Within HSE06 ΔSCF on r2SCAN+rVV10 geometries, an N atom (in C9H17N2Zr; bonded to 2 C and Zr; one of 2 alike) of the adsorbed product of the step O-H* + ZrCp(NMe2)3 → O-Zr(C5H5)(NMe2)2* + HNMe2 on OH-terminated amorphous Ta2O5 (4.7 OH nm⁻²) (θ = 0.79 nm⁻²) (remark: its lab check passed, but had no case like this; one small patch, and a learned potential made the glass; the surface is metastable, as it has a lower form; the product may have lower forms) is found to have a N 1s core ionization energy (relative to the vacuum level of the surface with no adsorbate, calibrated using one experimental peak) of 402.70 eV. Within r2SCAN ΔSCF on r2SCAN+rVV10 geometries, an N atom (bonded to 2 C and Hf; one of 3 alike) of intact adsorbed Hf(NMe2)4 on amorphous Si3N4 terminated with 4.3 F and 4.3 NH per nm² (θ = 0.86 nm⁻²) (remark: its lab check passed, but had no case like this; one small patch, and a learned potential made the glass; the surface is metastable, as it has a lower form) is found to have a N 1s core ionization energy (relative to the vacuum level of the surface with no adsorbate, calibrated using one experimental peak) of 402.86 eV, a ΔE_B(N 1s) relative to the substrate line of 0.05 eV, an initial-state N 1s chemical shift referenced to the substrate signal of -0.13 eV and a ΔBE_final(N 1s) vs. substrate peak of 0.18 eV. Within PBEsol ΔSCF on r2SCAN+rVV10 geometries, an N atom (bonded to 2 C and Sn; one of 2 alike) of intact adsorbed Sn(NMe2)4 on bare Al(111) (coverage 0.91 per nm²) (remark: its lab check passed, but had no case like this; partly dissociated, with a bond stretched by over 18%; at best metastable, as a reacted form is lower; a charge-transfer final state, so the main line may lie higher) is found to have a N 1s BE (vs. E_F, one-point calibration to experiment) of 397.83 eV. An N atom (bonded to 5 Ti at 1.98 to 2.12 Å; 2.2 Å from the defect's centre; 1.0 Å into the electrode from the electrode's outer plane that the polarization points towards) at a Ti vacancy (2.3 Å into the electrode from the electrode's outer plane that the polarization points towards) in a stack of TiN(111)/o-Hf0.5Zr0.5O2/TiN(111) capacitor with 5.6 excess O atoms/nm² was studied in LAK ΔSCF on r2SCAN geometries (remark: atoms' shifts narrowly missed their lab check; one small model of the interface; the oxide has a head-to-head domain wall), where its Fermi-level-referenced N 1s binding energy (calibrated with one measured line) equals 396.96 eV and its N 1s core-level shift relative to the mean binding energy inside the defect-free electrode equals 0.06 eV. An N atom (in C9H24HfN3; bonded to 2 C and Hf, and to Zr of the surface) of the adsorbed product of the step O-H* + Hf(NEtMe)4 → O-Hf(NEtMe)3* + HNEtMe on hydroxylated m-ZrO2(-111) surface with terminal OH, bridging OH and H2O coverages of 2.3, 2.3 and 2.3 nm⁻² (θ = 0.75 nm⁻²) was studied in PBEsol ΔSCF on r2SCAN+rVV10 geometries (remark: its lab check passed, but had no case like this; the product may have lower forms), where its N 1s core ionization energy (relative to the vacuum level of the surface with no adsorbate, calibrated using one experimental peak) equals 402.64 eV. Within r2SCAN ΔSCF on r2SCAN+rVV10 geometries, an N atom (in a molecule with no bond to the surface; bonded to 2 C and W; accepting an H bond from O; one of 2 alike) of intact adsorbed W(NtBu)2(NMe2)2 on low-cristobalite SiO2 (101) facet terminated by single silanols at 4.9/nm² (θ = 0.61 nm⁻²) (remark: its lab check passed, but had no case like this) is found to have a N 1s core ionization energy (relative to the vacuum level of the surface with no adsorbate, calibrated using one experimental peak) of 403.89 eV. An N atom (in C8H20N2Si; bonded to H, C and Si) of reacted SiH2(NHtBu)2 (split into C8H20N2Si (on Ir) and 2 × H (on Ir)) on clean Ir(111) surface (θ = 0.63 nm⁻²) was studied in r2SCAN ΔSCF on r2SCAN+rVV10 geometries (remark: its lab check passed, but had no case like this; other products may be lower), where its N 1s BE (vs. E_F, one-point calibration to experiment) equals 397.69 eV. Within HSE06 ΔSCF on r2SCAN+rVV10 geometries, an N atom (bonded to 2 C and Si) of intact adsorbed SiH3(NiPr2) on bare Ge(100), with buckled dimers (p(2×2)) (coverage 0.78 per nm²) (remark: its lab check passed, but had no case like this) is found to have a N 1s core ionization energy (relative to the vacuum level of the surface with no adsorbate, calibrated using one experimental peak) of 403.42 eV.